Task: estimate the MACE-MPA-0 (machine-learned potential) result for Fe4Co2PdNi in P4mm (at 2 GPa) (remark: doubtful: it relaxed to a cell whose proportions differ from the given one's by over 8%).
Answer: average volume per atom 12.2 Å³ per atom

Q: What does MACE-MPA-0 (machine-learned potential) give for TiNb$_3$W$_3$Al in No. 146?
A: The average volume per atom is 16.8 Å³ per atom.

Q: What does HSE06 give for W$_2$RuPd$_2$Si$_4$ in No. 156?
A: The average volume per atom is 16.2 Å³ per atom.

Q: What does PBEsol give for In$_4$SbTe$_3$S in No. 8?
A: The average volume per atom is 28.1 Å³ per atom.

Task: estimate the PBEsol result for ordered Sn$_{0.25}$Ge$_{0.75}$Te in No. 166.
Answer: average volume per atom 27.0 Å³ per atom

Task: estimate the MACE-MPA-0 (machine-learned potential) result for PtZn$_8$ in No. 139 (+1% biaxial strain in the (001) plane).
Answer: average volume per atom 14.7 Å³ per atom

Task: estimate the GFN1-xTB (tight binding) result for Ga5N4P in I-4m2 (-0.5% biaxial strain in the (001) plane).
Answer: average volume per atom 14.7 Å³ per atom

Task: estimate the PET-OMAD-S (machine-learned potential) result for CoIr$_3$ in No. 221 (+2.4% biaxial strain in the (001) plane).
Answer: average volume per atom 13.5 Å³ per atom

Task: estimate the SCAN+rVV10 result for Nb$_{10}$Ge$_7$ in No. 162.
Answer: average volume per atom 16.4 Å³ per atom

Task: estimate the HSE06 result for Hf$_4$C$_2$GeZn in No. 187.
Answer: average volume per atom 16.2 Å³ per atom

Q: What does PBEsol give for Ga$_5$Al$_2$P$_3$Sb$_4$ in No. 160 (+3% biaxial strain in the (0001) plane)?
A: The average volume per atom is 26.1 Å³ per atom.

Q: What does r2SCAN give for FeCo$_6$Ga$_3$ in No. 11 (-3% uniaxial strain along [100])?
A: The average volume per atom is 11.4 Å³ per atom.